Simulation summary

BEEF-vdW run on Ag2CuSnTe4(100) (I-42m), slab thickness = 12.2 Å finished: work function = 4.92 eV